Calculated properties

Calculations on Rb2C2O4 (P21/c) with r2SCAN shifted to the HSE06 gap yield a static index of refraction (electronic only) of 1.56, an optical dielectric constant of 2.43, a RI at 589 nm of 1.57, a Δn (long-wavelength limit) of 0.026, a Δn(589 nm) of 0.028 and a constringence of 57.

With r2SCAN+rVV10 shifted to the HSE06 gap, we obtain for Se₃TaTl (Pnma) a static index of refraction (electronic only) of 3.74, an optical dielectric constant of 14.0, a RI at 589 nm of 3.53, a Δn (long-wavelength limit) of 0.957, a Δn(589 nm) of 1.183 and a photon energy at which the direct absorption coefficient reaches 1 μm⁻¹ of 0.82 eV.

With r2SCAN+rVV10 shifted to the HSE06 gap, we obtain for BaGe2S5 (Fd-3m) a static index of refraction (electronic only) of 2.24, an optical dielectric constant of 5.00, a RI at 589 nm of 2.33, a constringence of 18, a photon energy at which the direct absorption coefficient reaches 1 μm⁻¹ of 3.58 eV and a computed absorption onset relative to the band gap of 0.22 eV.

With r2SCAN+rVV10 shifted to the HSE06 gap, we obtain for CsHgLiSe₂ (I4̄m2) a static index of refraction (electronic only) of 2.42, an optical dielectric constant of 5.85, a RI at 589 nm of 2.74, a Δn (long-wavelength limit) of 0.047, a Δn(589 nm) of 0.106 and a photon energy at which the direct absorption coefficient reaches 1 μm⁻¹ of 1.84 eV.